Computed values

crystal & space group & system & theory & remark & surface energy [J/m²] & measured \\
\hline
Nb2V5MnSiB4 & I4cm & (103) surface, no spin & r2SCAN meta-GGA & - & 3.2 & - \\
Fe6ZnAlC2 & R-3m & (10-11) surface & r2SCAN meta-GGA & - & 2.4 & - \\
Ti2NbV & Imm2 & (001) surface & r2SCAN meta-GGA & - & 2.1 & - \\
CsGe$_2$K$_2$LiSi$_2$ & No. 63 & (110) slab & r2SCAN meta-GGA & - & 0.3 & - \\
half-Heusler BiLiMg & No. 216 & (111) slab & r2SCAN+rVV10 & may be polar & 0.6 & - \\
Na3CdOF3 & P4/mmm & (001) surface & r2SCAN meta-GGA & - & 0.3 & - \\
zinc-blende AsGa & No. 216 & (311) slab & r2SCAN meta-GGA & - & 0.9 & AsGa (F-43m): surface energy = 0.87 J/m² ((110) face, fracture energy, fracture experiments) \\
Lu$_3$Ni$_8$Sc$_5$ & No. 221 & (110) slab, no spin & r2SCAN meta-GGA & - & 1.4 & - \\
NaNiO$_2$ & No. 152 & (02$\bar{2}$1) slab & r2SCAN meta-GGA & may be polar & 1.0 & - \\
(211)-oriented cubic KBaNb2O6 surface & Fm-3m, cubic & - & r2SCAN meta-GGA & - & 1.2 & - \\
IrSi$_4$Zr$_4$ & No. 12 & (001) slab & r2SCAN meta-GGA & - & 1.8 & - \\
I$_8$Li$_6$Mg & No. 225 & (110) slab & r2SCAN meta-GGA & - & 0.2 & - \\
CoZr$_3$ & No. 63 & (021) slab & r2SCAN meta-GGA & - & 1.9 & - \\
L21 Fe2CrGa & Fm-3m & (311) surface & DFT (PBEsol) & - & 2.5 & - \\
T2-Al$_2$C$_2$Mg & No. 164 & (01$\bar{1}$1) slab & r2SCAN+rVV10 & - & 1.8 & - \\
F$_5$FeMn & No. 51 & (001) slab & r2SCAN+U & - & 0.4 & - \\
CaMgPb & No. 62 & (013) slab & r2SCAN meta-GGA & - & 0.7 & - \\
CoSi & No. 62 & (111) slab & r2SCAN meta-GGA & - & 2.4 & - \\
Cu$_{12}$GeS$_{16}$V$_4$ & No. 160 & (02$\bar{2}$1) slab & r2SCAN meta-GGA & - & 0.4 & - \\
Ba$_3$F$_3$N & No. 11 & (100) slab & r2SCAN meta-GGA & - & 0.3 & - \\
ordered HfTe$_{0.5}$Se$_{0.5}$ & No. 187 & (10$\bar{1}$3) slab & r2SCAN meta-GGA & - & 1.2 & - \\
Co$_2$SiZn & No. 187 & (10$\bar{1}$1) slab & r2SCAN meta-GGA & - & 1.8 & - \\
BaNaO$_6$TaTc & No. 216 & (110) slab & r2SCAN meta-GGA & - & 1.4 & - \\
BI$_6$K$_3$ & No. 12 & (112) slab & r2SCAN meta-GGA & - & 0.1 & - \\